Calculated properties

Q: What does r²SCAN give for Hf₄CoBi₂ [I4/mcm, tetragonal]?
A: The shear modulus is 55 GPa and the Young's modulus is 138 GPa.

Task: estimate the r²SCAN result for Eu₃HgO [Pm3̄m, cubic].
Answer: shear modulus 27 GPa and Young's modulus 70 GPa

Q: What does r²SCAN give for Ni₃Rh₂ [R3̄m, rhombohedral]?
A: The shear modulus is 120 GPa and the Young's modulus is 308 GPa.

Q: What does r2SCAN+rVV10 give for TiSn₇O₁₆ [Pmmm, orthorhombic]?
A: The shear modulus is 100 GPa and the Young's modulus is 259 GPa.

Task: estimate the r2SCAN+rVV10 result for Y₄GaSe₃ [Pm3̄m, cubic].
Answer: shear modulus 49 GPa and Young's modulus 121 GPa

Task: estimate the r²SCAN result for Nd₁₁Ni₄In₉ [Cmmm, orthorhombic].
Answer: shear modulus 31 GPa and Young's modulus 80 GPa

Q: What does r2SCAN+rVV10 give for fluorite-type CoSi2 [Fm-3m]?
A: The shear modulus is 81 GPa and the Young's modulus is 214 GPa.
In the lab, it shows a Young's modulus of 160 GPa.

Q: What does r²SCAN give for Ti₃W [P2₁/m, monoclinic]?
A: The shear modulus is 47 GPa and the Young's modulus is 127 GPa.

Task: estimate the r²SCAN result for Mg2Ag5In [Pbam].
Answer: shear modulus 27 GPa and Young's modulus 73 GPa

Task: estimate the r2SCAN+rVV10 result for carlinite (Tl₂S).
Answer: shear modulus 10 GPa and Young's modulus 27 GPa

Task: estimate the r²SCAN result for LuAgGe [P6̄2m, hexagonal].
Answer: shear modulus 60 GPa and Young's modulus 149 GPa

Task: estimate the r²SCAN result for Ti₄AlSi₇ [I4̄m2, tetragonal].
Answer: shear modulus 116 GPa and Young's modulus 270 GPa

Task: estimate the r2SCAN+U result for Y2MoO5 [Pnma].
Answer: shear modulus 110 GPa and Young's modulus 279 GPa

Q: What does r2SCAN+rVV10 give for PbTeO₃ [P2₁/m, monoclinic]?
A: The shear modulus is 17 GPa and the Young's modulus is 46 GPa.

Q: What does r2SCAN+rVV10 give for NaBa₃In [Cmcm, orthorhombic]?
A: The shear modulus is 9 GPa and the Young's modulus is 22 GPa.

Q: What does r²SCAN give for Mg₃Al₄Mo(HPO₄)₄(PO₄)₄·8H₂O [P1, triclinic]?
A: The shear modulus is 30 GPa and the Young's modulus is 72 GPa.

Q: What does r²SCAN give for LiCu₂PS₄ [I4̄2m, tetragonal]?
A: The shear modulus is 29 GPa and the Young's modulus is 77 GPa.

Q: What does r2SCAN+D4 give for LaSbS3 [P21/c]?
A: The shear modulus is 6 GPa and the Young's modulus is 17 GPa.

Task: estimate the r2SCAN+rVV10 result for RhRu11O48 [C2].
Answer: shear modulus 12 GPa and Young's modulus 28 GPa

Task: estimate the r²SCAN result for SrTi₇Al₂₄ [P4/mmm, tetragonal].
Answer: shear modulus 78 GPa and Young's modulus 187 GPa

Task: estimate the r²SCAN result for Y₄NiRh₃ [Pmmm, orthorhombic].
Answer: shear modulus 36 GPa and Young's modulus 97 GPa

Task: estimate the r²SCAN result for PdPt₃₁S₃₂ [Immm, orthorhombic].
Answer: shear modulus 35 GPa and Young's modulus 98 GPa

Q: What does r²SCAN give for Y₂Cu₂Ge₃ [Cmcm, orthorhombic]?
A: The shear modulus is 68 GPa and the Young's modulus is 167 GPa.

Task: estimate the r²SCAN result for Sr₂AuN [Cmcm, orthorhombic].
Answer: shear modulus 25 GPa and Young's modulus 64 GPa

Task: estimate the r2SCAN+rVV10 result for NaGe₃SbTe₅ [Cm, monoclinic].
Answer: shear modulus 20 GPa and Young's modulus 50 GPa

Q: What does r2SCAN+rVV10 give for Hf₂TcPd [Fm3̄m, cubic]?
A: The shear modulus is 70 GPa and the Young's modulus is 186 GPa.

Task: estimate the r2SCAN+rVV10 result for CdIn4Bi4S [R3m].
Answer: shear modulus 16 GPa and Young's modulus 42 GPa

Q: What does r²SCAN give for La₃Mg₃Ru₂ [P4/mmm, tetragonal]?
A: The shear modulus is 21 GPa and the Young's modulus is 56 GPa.

Q: What does PBEsol give for Sr₃AlAs₃ [Cmce, orthorhombic]?
A: The shear modulus is 24 GPa and the Young's modulus is 62 GPa.

Task: estimate the r²SCAN result for TiCuIn [P6₃/mmc, hexagonal].
Answer: shear modulus 56 GPa and Young's modulus 143 GPa

Task: estimate the r²SCAN result for ordered Zr₀.₅Ti₀.₅As [P6₃mc, hexagonal].
Answer: shear modulus 75 GPa and Young's modulus 188 GPa

Q: What does r2SCAN+rVV10 give for ordered Hf₀.₅Zr₀.₅O₂ [P2₁, monoclinic]?
A: The shear modulus is 115 GPa and the Young's modulus is 295 GPa.